DFT results

Task: estimate the harmonic transition-state theory on RPBE//rev-vdW-DF2 result for the reaction Co(Cp)* → Co* + (Cp)* on Al/Co-terminated CoAl(110) (remark: may include the slab's own magnetism; the program warned about an electronic state; a much lower path may exist; DFT didn't follow the whole path).
Answer: log10 of the backward rate constant in s⁻¹ (300 °C, per site at unit coverages) 9.0

Q: What does harmonic transition-state theory on optB88-vdW//rev-vdW-DF2 give for CH₂C(ads) → CH₂(ads) + C(ads) on mixed-terminated (Ni/Si) NiSi(111) (remark: the same calculation in rev-vdW-DF2 missed its lab check on barriers; the surface itself rearranges; the saddle has no imaginary mode on a rigid slab)?
A: The log10 of the backward rate constant in s⁻¹ (300 °C, per site at unit coverages) is -3.2.

Q: What does harmonic transition-state theory on optB88-vdW//rev-vdW-DF2 give for the reaction SiBr* → Br* + Si* on Si-terminated C54-TiSi2(111) (remark: the same calculation in rev-vdW-DF2 missed its lab check on barriers; the surface itself rearranges)?
A: The log10 of the backward rate constant in s⁻¹ (300 °C, per site at unit coverages) is 9.9.

Task: estimate the harmonic transition-state theory on RPBE//rev-vdW-DF2 result for the reaction of adsorbed WOF₄ with adsorbed Si to form adsorbed WOF₃ and adsorbed SiF on the Si-terminated (112) surface of WSi₂ in the tetragonal structure (remark: the surface itself rearranges).
Answer: log10 of the backward rate constant in s⁻¹ (300 °C, per site at unit coverages) -1.5

Task: estimate the harmonic transition-state theory on RPBE//rev-vdW-DF2 result for the reaction Sc(Me-amd)Cp2* → Sc(CH3NC(CH3)NCH2)Cp2* + H* on Al/Sc-terminated Al3Sc(111) (Me-amd: N,N'-dimethylacetamidinate).
Answer: log10 of the backward rate constant in s⁻¹ (300 °C, per site at unit coverages) 4.5 and log10 of the reaction probability per collision from the gas (300 °C) -17.8

Task: estimate the harmonic transition-state theory on RPBE//rev-vdW-DF2 result for the formation of Cu(acac)* and acac* from Cu(acac)2* on Cu(111) (acac: acetylacetonate).
Answer: log10 of the backward rate constant in s⁻¹ (300 °C, per site at unit coverages) 8.3 and log10 of the reaction probability per collision from the gas (300 °C) -13.2

Task: estimate the harmonic transition-state theory on RPBE//rev-vdW-DF2 result for the decomposition of surface-bound SiI₃CH₂CHCH₂ to surface-bound CH₂CHCH₂ and SiI₃ on silicon-terminated NiSi₂(111) (remark: only an estimate, as no saddle converged).
Answer: log10 of the backward rate constant in s⁻¹ (300 °C, per site at unit coverages) 1.4 and log10 of the reaction probability per collision from the gas (300 °C) -15.1

Q: What does harmonic transition-state theory on rev-vdW-DF2 give for the reaction H2* → 2 H* on Mo(321) precovered with 5.4 SiCl per nm² (1.11 nm² cell) (remark: this method missed its lab check on clean surfaces' barriers; an adsorbed state may be short-lived; the layer is metastable)?
A: The log10 of the backward rate constant in s⁻¹ (300 °C, per site at unit coverages) is 5.5.

Q: What does harmonic transition-state theory on RPBE//rev-vdW-DF2 give for the reaction NiCl* → Ni* + Cl* on Al/Ni-terminated NiAl(110) precovered with 7.5 AlCl per nm² (periodic surface cell of 0.94 square nanometres) (remark: the layer rearranges into a higher form than its reference, and a lower one may exist; an adsorbed state may be short-lived; the barrier may be far too high, as the top wasn't joined to the reactant; no saddle, as the path falls straight to the products)?
A: The log10 of the backward rate constant in s⁻¹ (300 °C, per site at unit coverages) is 2.8.

Task: estimate the harmonic transition-state theory on RPBE//rev-vdW-DF2 result for dissociation of adsorbed Co(PF₃) into Co* and PF₃* on Co(0001) (remark: no saddle, as the path falls straight to the products).
Answer: log10 of the backward rate constant in s⁻¹ (300 °C, per site at unit coverages) 11.2

Q: What does harmonic transition-state theory on r2SCAN+rVV10//rev-vdW-DF2 give for scission of surface-bound Al(CH₃)₃Cl into surface-bound Al(CH₃)₂Cl and CH₃ on Rh(211) (remark: the same calculation in rev-vdW-DF2 missed its lab check on barriers; the slab's lower magnetic state isn't used)?
A: The log10 of the backward rate constant in s⁻¹ (300 °C, per site at unit coverages) is -3.6.

Q: What does harmonic transition-state theory on rev-vdW-DF2 give for the TaCl₅* + AlH₃* → AlH₃Cl* + TaCl₄* step on the (110) surface of Al₃Ta with Al termination (remark: this method missed its lab check on barriers; the program warned about an electronic state)?
A: The log10 of the backward rate constant in s⁻¹ (300 °C, per site at unit coverages) is -0.4.